Calculated properties

r2SCAN meta-GGA run on TiSi (Pnma), interstitial Si (remark: not checked against measurements) finished: activation volume of migration along the b axis = 5.2 Å^3, ν0 (Vineyard), b-axis hop = 15 THz, unstable-mode frequency (magnitude) at the saddle point for diffusion along the b axis = 3.9 THz
r2SCAN meta-GGA run on Al3Hf (I4/mmm), Al-Hf divacancy, D022 structure (remark: not checked against measurements; a lower path may exist) finished: pressure derivative of the migration enthalpy, ∂Hm/∂p, for hops along c = 1.4 Å^3, Vineyard prefactor of the jump rate, c-axis hop = 65 THz, magnitude of the imaginary frequency at the saddle point along c = 1.8 THz
r2SCAN meta-GGA run on W5Si3 (I4/mcm), interstitial W (remark: not checked against measurements; its lowest form is W on Si's site plus Si interstitial; a lower path may exist) finished: pressure derivative of the migration enthalpy, ∂Hm/∂p, for jumps within the basal plane = 1.7 Å^3, harmonic TST attempt frequency (Vineyard) for basal-plane hops = 4.7 THz, magnitude of the imaginary frequency at the saddle point for basal-plane migration = 2.3 THz
r2SCAN meta-GGA run on TaSi2 (P6222), Ta-Si divacancy (remark: not checked against measurements; a lower path may exist) finished: pressure derivative of the migration enthalpy, ∂Hm/∂p, for hops along c = 0.0 Å^3, Vineyard prefactor of the jump rate, c-axis hop = 27 THz, magnitude of the imaginary frequency at the saddle point along c = 2.2 THz
r2SCAN meta-GGA run on tetragonal TaAl3 (I4/mmm), V_Al, D0_22 structure (remark: not checked against measurements) finished: pressure derivative of the migration enthalpy, ∂Hm/∂p, for jumps within the basal plane = 2.1 Å^3, harmonic TST attempt frequency (Vineyard) for basal-plane hops = 17 THz, magnitude of the imaginary frequency at the saddle point for basal-plane migration = 3.8 THz
r2SCAN meta-GGA run on HfSi2 (Cmcm), Hf vacancy (remark: not checked against measurements; a lower path may exist) finished: pressure derivative of the migration enthalpy, ∂Hm/∂p, for hops along c = 18.1 Å^3, Vineyard prefactor of the jump rate, c-axis hop = 33 THz, magnitude of the imaginary frequency at the saddle point along c = 1.3 THz
r2SCAN meta-GGA run on tetragonal Al2Cu (I4/mcm), Al_i (remark: not checked against measurements; its lowest form is Al on Cu's site plus Cu interstitial) finished: pressure derivative of the migration enthalpy, ∂Hm/∂p, for hops along c = 4.2 Å^3, Vineyard prefactor of the jump rate, c-axis hop = 31 THz, magnitude of the imaginary frequency at the saddle point along c = 1.9 THz
r2SCAN meta-GGA run on orthorhombic TiAl2 (Cmmm), Ti_i, cell chosen so that a < b (remark: not checked against measurements; a lower path may exist; uses lower magnetic states in which it wasn't relaxed) finished: ΔVm along a = -0.9 Å^3, ν0 (Vineyard), a-axis hop = 21 THz, magnitude of the unstable-mode frequency at the saddle point along the a direction = 2.8 THz
r2SCAN meta-GGA run on Pd2Al3 (P-3m1), interstitial Al (remark: not checked against measurements) finished: pressure derivative of the migration enthalpy, ∂Hm/∂p, for hops along c = 2.2 Å^3, Vineyard prefactor of the jump rate, c-axis hop = 1.4 THz, magnitude of the imaginary frequency at the saddle point along c = 3.1 THz
r2SCAN meta-GGA run on tetragonal Hf2Si (I4/mcm), substitutional Si on the Hf sublattice paired with a single Hf vacancy (remark: not checked against measurements) finished: pressure derivative of the migration enthalpy, ∂Hm/∂p, for hops along c = -0.1 Å^3, Vineyard prefactor of the jump rate, c-axis hop = 14 THz, magnitude of the imaginary frequency at the saddle point along c = 2.4 THz
r2SCAN meta-GGA run on VSi2 (P6222), V vacancy (remark: not checked against measurements; a lower path may exist; uses lower magnetic states in which it wasn't relaxed) finished: pressure derivative of the migration enthalpy, ∂Hm/∂p, for hops along c = 9.3 Å^3, Vineyard prefactor of the jump rate, c-axis hop = 25 THz, magnitude of the imaginary frequency at the saddle point along c = 3.7 THz
r2SCAN meta-GGA run on monoclinic AlCu (C2/m), V_Cu, beta = 125° (remark: not checked against measurements) finished: ΔVm along a = 2.6 Å^3, ν0 (Vineyard), a-axis hop = 22 THz, magnitude of the unstable-mode frequency at the saddle point along the a direction = 3.3 THz
r2SCAN meta-GGA run on tetragonal ZrAl3 (I4/mmm), V_Al, D0₂₃ structure (remark: not checked against measurements) finished: pressure derivative of the migration enthalpy, ∂Hm/∂p, for jumps within the basal plane = -0.3 Å^3, harmonic TST attempt frequency (Vineyard) for basal-plane hops = 13 THz, magnitude of the imaginary frequency at the saddle point for basal-plane migration = 3.8 THz
r2SCAN meta-GGA run on hexagonal Pd2Si (P-62m), substitutional Si on the Pd sublattice paired with a single Pd vacancy (remark: not checked against measurements; its lowest form is 2 × Pd vacancy plus Si interstitial; a lower path may exist; may depend on the cell's size; the crystal distorts easily, so it may depend on the cell) finished: pressure derivative of the migration enthalpy, ∂Hm/∂p, for hops along c = 0.9 Å^3, magnitude of the imaginary frequency at the saddle point along c = 1.9 THz
r2SCAN meta-GGA run on orthorhombic ZrSi2 (Cmcm), V_Si (remark: not checked against measurements) finished: pressure derivative of the migration enthalpy, ∂Hm/∂p, for hops along c = 0.7 Å^3, Vineyard prefactor of the jump rate, c-axis hop = 3.9 THz, magnitude of the imaginary frequency at the saddle point along c = 4.0 THz
r2SCAN meta-GGA run on Al4Ca (I4/mmm), Al on Ca's site paired with one Ca vacancy (remark: not checked against measurements; a lower path may exist) finished: pressure derivative of the migration enthalpy, ∂Hm/∂p, for jumps within the basal plane = 15.0 Å^3, harmonic TST attempt frequency (Vineyard) for basal-plane hops = 0.25 THz, magnitude of the imaginary frequency at the saddle point for basal-plane migration = 2.5 THz
r2SCAN meta-GGA run on orthorhombic CaSi (Cmcm), V_Si (remark: not checked against measurements; a lower path may exist; uses lower magnetic states in which it wasn't relaxed) finished: activation volume of migration along the b axis = 20.2 Å^3, ν0 (Vineyard), b-axis hop = 52 THz, unstable-mode frequency (magnitude) at the saddle point for diffusion along the b axis = 3.9 THz
r2SCAN meta-GGA run on PtAl (P213), Pt vacancy (remark: not checked against measurements) finished: ΔVm = 6.1 Å^3, ν0 (Vineyard) = 9.8 THz, magnitude of the unstable-mode frequency at the saddle point = 2.5 THz
r2SCAN meta-GGA run on tetragonal Mo5Si3 (I4/mcm), substitutional Si on the Mo sublattice paired with a single Mo vacancy (remark: not checked against measurements) finished: pressure derivative of the migration enthalpy, ∂Hm/∂p, for hops along c = 0.6 Å^3, Vineyard prefactor of the jump rate, c-axis hop = 14 THz, magnitude of the imaginary frequency at the saddle point along c = 2.6 THz
r2SCAN meta-GGA run on IrAl (Pm-3m), interstitial Al (remark: not checked against measurements; a lower path may exist) finished: ΔVm = 0.1 Å^3, ν0 (Vineyard) = 3.6 THz, magnitude of the unstable-mode frequency at the saddle point = 1.7 THz
r2SCAN meta-GGA run on tetragonal Ta2Si (I4/mcm), Si_i (remark: not checked against measurements) finished: pressure derivative of the migration enthalpy, ∂Hm/∂p, for hops along c = 1.9 Å^3, Vineyard prefactor of the jump rate, c-axis hop = 13 THz, magnitude of the imaginary frequency at the saddle point along c = 3.9 THz
r2SCAN meta-GGA run on cubic Mo3Si (Pm-3n), V_MoV_Si (remark: not checked against measurements) finished: ΔVm = 1.5 Å^3, ν0 (Vineyard) = 13 THz, magnitude of the unstable-mode frequency at the saddle point = 1.7 THz
r2SCAN meta-GGA run on orthorhombic ZrSi (Cmcm), V_Si (remark: not checked against measurements) finished: pressure derivative of the migration enthalpy, ∂Hm/∂p, for hops along c = 0.1 Å^3, Vineyard prefactor of the jump rate, c-axis hop = 5.4 THz, magnitude of the imaginary frequency at the saddle point along c = 4.8 THz
r2SCAN meta-GGA run on NbSi2 (P6222), Si vacancy (remark: not checked against measurements) finished: pressure derivative of the migration enthalpy, ∂Hm/∂p, for jumps within the basal plane = 2.2 Å^3, harmonic TST attempt frequency (Vineyard) for basal-plane hops = 3.9 THz, magnitude of the imaginary frequency at the saddle point for basal-plane migration = 2.3 THz
r2SCAN meta-GGA run on orthorhombic TiSi2 (Cmcm), V_Si (remark: not checked against measurements) finished: ΔVm along a = -1.4 Å^3, ν0 (Vineyard), a-axis hop = 52 THz, magnitude of the unstable-mode frequency at the saddle point along the a direction = 3.7 THz
r2SCAN meta-GGA run on orthorhombic NiAl3 (Pnma), Al_i (remark: not checked against measurements; its lowest form is Al on Ni's site plus Ni interstitial) finished: ΔVm along a = -2.7 Å^3, ν0 (Vineyard), a-axis hop = 75 THz, magnitude of the unstable-mode frequency at the saddle point along the a direction = 1.9 THz
r2SCAN meta-GGA run on orthorhombic Rh2Si (Pnma), substitutional Rh on the Si sublattice paired with a single Si vacancy (remark: not checked against measurements; a lower path may exist) finished: ΔVm along a = 7.4 Å^3, ν0 (Vineyard), a-axis hop = 10 THz, magnitude of the unstable-mode frequency at the saddle point along the a direction = 5.4 THz
r2SCAN meta-GGA run on cubic AlMo3 (Pm-3n), Mo_i (remark: not checked against measurements) finished: ΔVm = 0.4 Å^3, ν0 (Vineyard) = 1.9 THz, magnitude of the unstable-mode frequency at the saddle point = 2.4 THz
r2SCAN meta-GGA run on cubic AlSc (Pm-3m), V_Sc (remark: not checked against measurements) finished: ΔVm = 9.7 Å^3, ν0 (Vineyard) = 14 THz, magnitude of the unstable-mode frequency at the saddle point = 2.9 THz
r2SCAN meta-GGA run on cubic AlOs (Pm-3m), Al_i (remark: not checked against measurements; a lower path may exist; uses lower magnetic states in which it wasn't relaxed) finished: ΔVm = 1.5 Å^3, ν0 (Vineyard) = 0.70 THz, magnitude of the unstable-mode frequency at the saddle point = 2.4 THz
r2SCAN meta-GGA run on cubic RuSi (Pm-3m), Ru_i (remark: not checked against measurements; a lower path may exist) finished: ΔVm = 1.1 Å^3, ν0 (Vineyard) = 3.6 THz, magnitude of the unstable-mode frequency at the saddle point = 1.4 THz
r2SCAN meta-GGA run on monoclinic Mo3Al8 (C2/m), V_AlV_Mo, beta = 101° (remark: not checked against measurements; a lower path may exist; uses lower magnetic states in which it wasn't relaxed) finished: pressure derivative of the migration enthalpy, ∂Hm/∂p, for hops along c = 5.5 Å^3, Vineyard prefactor of the jump rate, c-axis hop = 28 THz, magnitude of the imaginary frequency at the saddle point along c = 3.2 THz